Simulation summary

An Ir interstitial defect in β-N₄Si₃ (net spin moment: 1 μB for charge 0, 0 μB for charge -1) was studied in HSE, where its mass-weighted displacement ΔQ between charge states 0 and -1 equals 5.84 amu^½ Å and its maximum atomic displacement between charge states 0 and -1 equals 0.37 angstrom.
Fe substituting for Hf in monoclinic HfO₂ (net spin moment: 5 μB for charge -1, 4 μB for charge -2) was studied in HISS, where its mass-weighted displacement ΔQ between charge states -1 and -2 equals 1.63 amu^½ Å and its maximum atomic displacement between charge states -1 and -2 equals 0.15 angstrom.
Interstitial C in 4H-SiC (space group P63mc) (net spin 1 μB at charge -1 and 0 μB at charge -2) was studied in DD-r2SCAN, where its mass-weighted displacement ΔQ between charge states -1 and -2 equals 1.07 amu^½ Å and its maximum atomic displacement between charge states -1 and -2 equals 0.12 angstrom.
Fe substituting for Si in α-quartz O₂Si (space group P3₂21) (net spin moment: 5 μB for charge -1, 4 μB for charge -2) was studied in HSE, where its mass-weighted displacement ΔQ between charge states -1 and -2 equals 2.23 amu^½ Å and its maximum atomic displacement between charge states -1 and -2 equals 0.19 angstrom.
Within HISS, a Zn interstitial defect in zinc-blende GeSi (chemically ordered alloy, total spin moment of 1 μ_B in the +1 charge state and 0 μ_B in the 0 charge state) is found to have a mass-weighted displacement ΔQ between charge states +1 and 0 of 0.42 amu^½ Å and a maximum atomic displacement between charge states +1 and 0 of 0.02 angstrom.
As on N's site next to a vacancy of Ga in wurtzite GaN (space group P63mc) (net spin 1 μB at charge -2 and 0 μB at charge -3) was studied in HSE, where its mass-weighted displacement ΔQ between charge states -2 and -3 equals 1.80 amu^½ Å and its maximum atomic displacement between charge states -2 and -3 equals 0.18 angstrom.
A defect pair of a H interstitial defect and Zn on a lattice site in Si-I (net spin moment: 1 μB for charge 0, 0 μB for charge -1) was studied in HISS, where its mass-weighted displacement ΔQ between charge states 0 and -1 equals 1.49 amu^½ Å and its maximum atomic displacement between charge states 0 and -1 equals 0.11 angstrom.